Within r2SCAN+rVV10, amorphous La61Hf34Ta5 oxide (remark: a learned potential made the glass) is found to have a Cahill-Watson-Pohl minimum thermal conductivity at room temperature of 0.79 W/(m·K), a Cahill minimum lattice thermal conductivity κ_min at high temperature of 0.86 W/(m·K), a longitudinal elastic wave speed of 4.61 km/s and a transverse sound velocity of 2.33 km/s.

Within r2SCAN+rVV10, amorphous Al2O3-doped HfO2 (9.9 mol% Al2O3) (remark: a learned potential made the glass) is found to have a Cahill-Watson-Pohl minimum thermal conductivity at room temperature of 0.97 W/(m·K), a Cahill minimum lattice thermal conductivity κ_min at high temperature of 1.1 W/(m·K), a longitudinal elastic wave speed of 5.05 km/s and a transverse sound velocity of 2.61 km/s.